Calculated properties

HSE06 ΔSCF on r2SCAN+rVV10 geometries run on Si(111), with one CH3 on each top Si atom, F atom (bonded to Si of the surface) of reacted XeF2 (split into Xe (with no bond to the surface), CH3F (with CH3 from the slab, with no bond to the surface) and F (on Si)), coverage 0.87 per nm² (remark: its lab check passed, but had no case like this; other products may be lower) finished: F 1s core ionization energy (relative to the vacuum level of the surface with no adsorbate, calibrated using one experimental peak) = 689.39 eV
rev-vdW-DF2 run on decomposition step of surface-bound cyclic CH2CH2CH2CH2CHCH to cyclic CH2CH2CH2CHCHCH plus adsorbed H on Si/Ti-terminated Ti5Si3(0001) (remark: this method missed its lab check; the program warned about an electronic state) finished: E_a from the adsorbed reactant = 0.59 eV, saddle-point energy with respect to the gaseous reactant = -1.30 eV
DFT-HSE06 run on interstitial H at the interface between SiO2 and Si0.5Ge0.5(001) strained to the Si lattice, 8.6 Å into the Si0.5Ge0.5 from interface 1, bonded to 1 Ge + 1 Si at charge +1, bonded to 1 Si at charge -1 (remark: one site in one model; a metastable level; includes a wider rearrangement of the stack; this method missed its lab check) finished: +1/0 trap level above the Si0.5Ge0.5 valence band edge = 0.56 eV, (+1/0) charge transition level below the CBM of Si0.5Ge0.5 = 0.18 eV, (+1/0) charge transition level above the a-SiO2 VBM = 4.52 eV, energy from the +1/0 transition level up to the amorphous SiO2 CBM = 2.95 eV
DFT-PBEsol run on adsorbate-free Co(0001), band of the bend of NH bonded to C and two Co (the 3rd highest in wavenumber of 3 such; one mode per cell) at the reacting site after the step aniline → NHPh* + H* (aniline dissociates at a bond to H), 0.8 nm² cell (remark: not checked against measurements; the product may have lower forms) finished: out-of-plane IR intensity per cell = 8.1 km/mol
DD-RSH-CAM run on luzonite-type Ga0.75Al0.25As, Ru substitutional on Al, an ordered alloy finished: ZPL position for hole capture by a center of charge -1 = 1.15 eV, relaxation energy for hole capture in charge state -1 = 0.22 eV, mean energy of the phonons coupled to hole capture by a centre of charge -1 = 22 meV, lower limit on the Huang–Rhys factor for hole capture by a center of charge -1 = 10.1, classical hole capture barrier (q = -1) = 0.98 eV, PL peak position for radiative hole capture by the -1 charge state = 0.93 eV
r2SCAN+rVV10 run on H at an O vacancy near the interface of amorphous Al2O3 with SnO(001), 1.1 Å into the amorphous Al2O3 from interface 1 (remark: one site in one model; one charge is only metastable; a nearby site is lower; a lower state of another sort isn't counted; the same calculation in HSE06 missed its lab check) finished: +1/0 trap level above the SnO valence band edge = 1.02 eV, +1/-1 trap level above the SnO valence band edge = 0.72 eV
r2SCAN molecular dynamics run on gallium antimonide (space group F-43m), Ga primary knock-on atom (PKA), bonded to 4 Sb, 144-atom cell at 0 K, kicked along [-1 -0.72 0.65], 11° from pointing at a bonded neighbour, on a line that passes 0.5 Å from the Sb atom 2.6 Å ahead, one trajectory after a recoil of 15.7 eV (remark: the pseudopotentials are a few % off in the closest collision) finished: E_kin of the PKA at 651.74 fs = 0.19 eV
DFT-r2SCAN run on a-In–Ga–Zn–O with cation ratio In:Ga:Zn = 1:3:6, Zn atom (bonded to 3 O; to 4 O without the defect; 2.08 Å from the defect) at an O vacancy (charge 0; the missing O was bonded to 1 Ga and 3 Zn; nearest metals Ga at 1.6 Å, Zn at 1.6 Å, Zn at 2.1 Å, Zn at 2.4 Å and Ga at 3.4 Å) (remark: not checked against measurements; a learned potential made the glass; with the core hole its sign may differ) finished: initial-state chemical shift of the Zn 1s binding energy from its mean in the defect-free film = 0.83 eV, initial-state ΔBE(Zn 1s) vs. the same atom without the defect = 0.85 eV
r2SCAN on r2SCAN+rVV10 geometries run on amorphous-phase Al3O3N, one Kr atom, at one cell's bottleneck, in a ring of 5 Al, 2 N and 3 O atoms, centred 1.84 Å from the nearest atom of the undisturbed glass, closest contact Kr to N 2.47 Å (remark: not checked against measurements; a learned potential made the glass; bonds of the glass change; a lower path may be missing) finished: permeation barrier (highest point on the lowest-barrier path through the glass, relative to the free gas) = 7.27 eV, diffusion barrier (highest point on the lowest-barrier path through the glass, relative to the lowest-energy site) = 3.58 eV
rev-vdW-DF2 run on decomposition of surface-bound SiCl2F to surface-bound SiClF and Cl on Si-terminated ZrSi2(021) (c < a < b) (remark: this method missed its lab check; the saddle has no imaginary mode on a rigid slab; the barrier may be too low, as DFT didn't follow the whole path) finished: E_a from the adsorbed reactant = 0.37 eV
PBEsol ΔSCF on HSE06 geometries run on amorphous Al2O3 on amorphous SiO2, added F atom (bonded to 2 Al at 1.90 to 1.91 Å with an angle of 169°; 2.9 Å into the amorphous Al2O3 from the interface) at an O vacancy with added 2 F (charge 0; 1.8 Å into the amorphous Al2O3 from the interface) in a stack (remark: atoms' shifts narrowly missed their lab check; one small model of the interface; includes a wider rearrangement of the stack) finished: F 1s peak position (binding energy, amorphous Al2O3 VBM at zero, calibrated to one experimental peak) = 684.86 eV
HSE06 on r2SCAN geometries run on Ga-Zn-O in the amorphous phase (Ga:Zn at. ratio 2:1), O atom (bonded to 3 Ga; 3.45 Å from the defect) at an O vacancy holding one H (charge -1; as H on metal; the missing O was bonded to 2 Ga and 1 Zn; nearest metals Ga at 1.6 Å, Zn at 1.8 Å, Ga at 3.1 Å, Zn at 3.4 Å and Ga at 3.5 Å) (remark: such values missed their lab check; a learned potential made the glass; metals trap two of the electrons) finished: C_Q (e²qQ/h) of ¹⁷O = 6.07 MHz
DD-r2SCAN run on 4H-SiC (space group P63mc), C on Si's site next to Mg on Si's site, in its lowest form at each charge (remark: not checked against measurements) finished: relaxation volume for q = -2, E_F at the VBM = -1.8 Å³, charge-state -2 relaxation volume, Fermi level pinned to the conduction band edge = -2.7 Å³, gradient of formation energy against tensile biaxial strain, (001) plane, charge -2, p-type limit (E_F at VBM) = 85 meV/%, dE_f/dε for uniaxial stress ∥ [100] (ε > 0 in tension, q = -2, E_F = E_VBM, min. over orientations) = 7 meV/%, max. dE_f/dε over orientations (uniaxial stress ∥ [100], tensile ε > 0, q = -2, E_F = E_VBM) = 52 meV/%
r2SCAN ΔSCF on r2SCAN+rVV10 geometries run on (101) face of alpha-cristobalite SiO2 carrying 4.9 hydroxyls per square nanometre as single silanols, O atom (in C9H17N2O3Zr; bonded to H and O; donating an H bond to O) of the adsorbed product of the step O-Zr(C5H5)(NMe2)2* + O3 → O-Zr(C5H5)(NMe2)(NMeCH2-OOOH)* (earlier: ZrCp(NMe2)3 binds at O-H and loses NMe2 as HNMe2), coverage 0.61 per nm² (remark: not checked against measurements; the product may have lower forms) finished: O 1s initial-state shift vs O bound to O in gaseous O3 = -1.22 eV
r2SCAN+rVV10 run on F-terminated Ge(110) with one F per top-layer Ge atom, etch step F(g) → F (on the site's own Ge), with the surface's Ge-Ge (the named bond) parted (the first reaction of F• near the Ge-Ge chain bond of (*Ge)(*GeF)GeF2; once the site has reacted with 1 F2), 1.36 nm² cell (remark: not checked against measurements) finished: ΔE from the separated reactants to the product = -3.31 eV
CCSD(T)//ωB97X-D3(BJ) run on bond scission in a free GeCl3(NCO) molecule to form GeCl3 and NCO (remark: not checked against measurements) finished: energy required to break the bond at T = 0 K = 4.02 eV
TASK on r2SCAN geometries run on Ge-site-doped SiGe (F-43m) with 3.7×10²⁰ V atoms per cm³ (1.56% of that sublattice), ordered alloy, periodic array of neutral dopants, at the undoped r2SCAN lattice, no spin-orbit coupling (remark: not checked against measurements) finished: mean energy of the majority-spin V d level in the valence band above the valence band edge = -0.43 eV, bottom of the majority-spin V d level in the valence band (above the valence band edge) = -0.68 eV, vanadium d band top in the valence band, majority spin, above the valence band edge = -0.24 eV, filling fraction of the majority-spin V d level lying in the VB = 100 %, share on V of the majority-spin V d level in the valence band = 61 %
DFT-r2SCAN run on amorphous In-Ga-Zn oxide (In:Ga:Zn = 1:3:2), In atom (with a share of the trapped electrons; neighbours O at 2.11, 2.22, 2.35, 2.45 and 2.49 Å; nearest metal In at 2.74 Å; 5.95 Å from the defect) at interstitial H (charge -1; as a hydroxyl; nearest metals Ga at 2.3 Å, Zn at 2.5 Å, Zn at 3.0 Å, In at 3.2 Å and Zn at 3.4 Å) (remark: a learned potential made the glass; metals trap two of the electrons, and in HSE06 such forms are almost never as stable as charge +1) finished: excess s-electron population in the atomic sphere over that of the same atom in the absence of the defect = 0.12
DFT-r2SCAN run on niobium arsenide (space group I41md), free-standing (112) nanofilm (thickness 1.13 nm), 10 atomic layers, unlike faces with the top one Nb-terminated, with 3.2 N atoms/nm² adsorbed in an ordered layer on the top face, 300 K, current along [1-10] (remark: not checked against measurements; magnetic here, unlike the bulk, perhaps spuriously; functionals differ widely on its moments; very sensitive to the Fermi level) finished: G_ball/W (ΔE_F = -0.2 eV) = 1.71 G₀/nm, G_ball/W (ΔE_F = -0.1 eV) = 2.05 G₀/nm, G_ball/W (ΔE_F = +0.1 eV) = 1.56 G₀/nm, G_ball/W (ΔE_F = +0.2 eV) = 2.13 G₀/nm
LAK on r2SCAN geometries run on In-Zn-O in the amorphous phase (In:Zn at. ratio 5:1), O atom (bonded to 3 In; 2.16 Å from the defect) at interstitial H (charge -1; as a hydroxyl; nearest metals In at 2.4 Å, Zn at 2.5 Å, In at 2.7 Å, In at 2.9 Å and In at 2.9 Å) (remark: such values missed their lab check; a learned potential made the glass; it may ionize in a larger cell; metals trap two of the electrons, and in HSE06 such forms are almost never as stable as charge +1) finished: C_Q (e²qQ/h) of ¹⁷O = 4.07 MHz
rev-vdW-DF2 run on Al(CH3)Cl2* → Al(CH3)Cl* + Cl* on Al/Ru-terminated RuAl(110) finished: length of the breaking Al-Cl bond in the transition state = 2.36 Å, modulus of the imaginary harmonic frequency of the transition structure on a rigid slab = 39 cm⁻¹, net adsorbate charge at the transition state from Bader analysis = -0.10 e, change in forward activation energy on including zero-point energy = -0.03 eV
r2SCAN+rVV10 run on zinc blende indium(III) antimonide (space group F-43m), Re substitutional on In finished: QTAIM charge of the Re atom with the defect in the +1 charge state = 0.04 e, QTAIM charge of the Re atom with the defect in the 0 charge state = 0.00 e
HISS run on hexagonal lanthanum(III) oxide, Co substitutional on La, net spin 4 μB at charge 0 and 3 μB at charge -1 (remark: this method missed its lab check) finished: (0/-) thermodynamic transition level above the valence band edge = 2.32 eV, (0/-) thermodynamic transition level below the conduction band edge = 3.57 eV
HSE06 ΔSCF on r2SCAN geometries run on In2O3 with an amorphous structure, O atom (neighbours In at 2.13 Å (which has 5 O), In at 2.13 Å (5 O), In at 2.26 Å (6 O), In at 2.27 Å (6 O)), defect-free, quenched sample 5 (remark: not checked against measurements; a learned potential made the glass) finished: E_B(O 1s) − ⟨E_B(O 1s, defect-free film)⟩ = 0.57 eV